First-principles data

- Mg2Zn2S3Se (space group P3m1), (11-20) surface plane, slab thickness = 7.9 Å: r2SCAN+SOC (remark: doubtful: it includes the strain energy of another functional's geometry) surface formation energy 0.5 J/m²
- RbBa2PCl2 (space group P-6m2), (11-20) surface plane, slab thickness = 4.5 Å: PET-OMAD-S (machine-learned potential) surface formation energy 0.3 J/m²
- PdZnAl4 (space group I422), (100) surface, 6.2 Å film: WC (remark: doubtful: it includes the strain energy of another functional's geometry) surface formation energy 1.3 J/m²
- CsCdBr3 (space group P6_3/mmc), (10-10) surface plane, slab thickness = 6.6 Å: LDA (remark: doubtful: it includes the strain energy of another functional's geometry) surface formation energy 0.1 J/m²
- CoRu (space group Cmcm), (001) surface plane, slab thickness = 11.7 Å: PBEsol surface formation energy 3.1 J/m²
- ZrTiSi2 (space group P21/m), (100) surface, 10.3 Å film: LDA (remark: doubtful: it includes the strain energy of another functional's geometry) surface formation energy 2.1 J/m²
- θ-Al2Cu, (100) surface plane, slab thickness = 6.1 Å: r2SCAN surface formation energy 1.4 J/m²
- MgZnSSe (space group P3m1), (11-20) surface plane, slab thickness = 10.1 Å: MACE-MPA-0+D3(BJ) (machine-learned potential) surface formation energy 0.5 J/m²
- LaTeF (space group P4/nmm), (100) surface plane, slab thickness = 4.3 Å: PBEsol surface formation energy 0.4 J/m²
- α-quartz SiO2 (space group P3_221), (0001) surface plane, slab thickness = 5.5 Å: PBEsol surface formation energy 2.4 J/m² [measured: SiO2 (quartz, P3121): mean surface energy = 0.78 J/m² (powder)]
- RhPd (space group P4/mmm), (110) surface, 11.5 Å film: SevenNet-0 (machine-learned potential) surface formation energy 1.4 J/m²
- TaNbN (space group P4/nmm), (100) surface, 7.9 Å film: r2SCAN surface formation energy 2.6 J/m²
- Si2N2O (space group Cmc21), (010) surface, 5.5 Å film: PET-OMat-S+D3(BJ) (machine-learned potential) surface formation energy 2.3 J/m²
- MgZn3O4 (space group P3m1), (11-20) surface plane, slab thickness = 8.1 Å: PET-OMat-S+D3(BJ) (machine-learned potential) surface formation energy 1.3 J/m²
- MnTe2 (space group Pa-3), (001) surface plane, slab thickness = 6.7 Å: PBE surface formation energy 0.2 J/m²
- SnS2 (space group Fd-3m), (001) surface plane, slab thickness = 5.3 Å: BLYP+D3(BJ) (remark: doubtful: it includes the strain energy of another functional's geometry) surface formation energy 0.6 J/m²
- LiAlO2 (space group P41212), (001) surface, 7.8 Å film: PBEsol surface formation energy 1.7 J/m²
- L10 MnGa, (110) surface plane, slab thickness = 5.8 Å: PBE surface formation energy 1.4 J/m²
- W2MoSi6 (space group C2/m), (001) surface plane, slab thickness = 4.5 Å: WC (remark: doubtful: it includes the strain energy of another functional's geometry) surface formation energy 2.7 J/m²
- B1 BaSe, (110) surface plane, slab thickness = 6.9 Å: PBEsol+D3 (remark: doubtful: it includes the strain energy of another functional's geometry) surface formation energy 0.8 J/m²
- face-centered cubic Mg, (311) surface plane, slab thickness = 6.8 Å: PET-MAD-S 1.6 (machine-learned potential) surface formation energy 0.8 J/m² [measured: Mg (P63/mmc): mean surface energy = 0.79 J/m²]
- CdO (space group Fm-3m), (001) surface plane, slab thickness = 9.4 Å: WC (remark: doubtful: it includes the strain energy of another functional's geometry) surface formation energy 0.7 J/m² [measured: CdO (Fm-3m): mean surface energy = 0.5 J/m² (rough surface enthalpy from heat of dissolution of powder, heat of solution calorimetry)]
- CdHgSTe (space group R3m), (11-20) surface plane, slab thickness = 4.4 Å: LDA (remark: doubtful: it includes the strain energy of another functional's geometry) surface formation energy 0.3 J/m²
- TlCl (space group Fm-3m), (001) surface plane, slab thickness = 13.1 Å: PBE surface formation energy 0.1 J/m²
- CoCuAl2 (space group Cmmm), (010) surface, 5.6 Å film: PBE (remark: doubtful: it includes the strain energy of another functional's geometry) surface formation energy 1.9 J/m²
- Ta (space group Im-3m), (001) surface plane, slab thickness = 14.8 Å: r2SCAN (remark: doubtful: it includes the strain energy of another functional's geometry) surface formation energy 2.6 J/m² [measured: Ta (Im-3m): mean surface energy = 2.5 J/m² (solid-vapor, at the melting point)]
- GdH3O3 (space group P6_3/m), (0001) surface plane, slab thickness = 3.6 Å: PBE surface formation energy 0.2 J/m²
- In2CS (space group R3m), (11-20) surface plane, slab thickness = 5.8 Å: PBE surface formation energy 0.8 J/m²
- SnGeSeTe (space group R3m), (11-20) surface plane, slab thickness = 4.2 Å: PBE (remark: doubtful: it includes the strain energy of another functional's geometry) surface formation energy 0.1 J/m²
- SrAg2Sn2 (space group I4/mmm), (100) surface plane, slab thickness = 6.9 Å: LDA surface formation energy 0.9 J/m²
- ZnSiCS (space group R3m), (11-20) surface plane, slab thickness = 9.9 Å: PBE+D3(BJ) (remark: doubtful: it includes the strain energy of another functional's geometry) surface formation energy 1.1 J/m²
- LiSi2N3 (space group Cmc21), (110) surface, 4.6 Å film: r2SCAN surface formation energy 1.9 J/m²